Simulation summary

Calculations on Yb4Bi2O (No. 139) with PBE0 yield an onset of strong absorption (10 per μm) of 2.521 eV, a reflectance at 589 nm of 28.14 %, a refractive index at 589 nm of 3.259, an extinction coefficient at 589 nm of 0.017, a refractive index at 193 nm of 1.743 and an extinction coefficient at 193 nm of 1.857.
Calculations on CuAu-ordered CuInS2 (-1% uniaxial strain parallel to [110]) with HSE06 yield an onset of strong absorption (10 per μm) of 2.904 eV, a reflectance at 589 nm of 20.00 %, a refractive index at 589 nm of 2.606, an extinction coefficient at 589 nm of 0.165, a refractive index at 193 nm of 2.427 and an extinction coefficient at 193 nm of 1.406. Experimentally, unstrained CuInS2 (chalcopyrite, I-42d) has a refractive index of 2.6.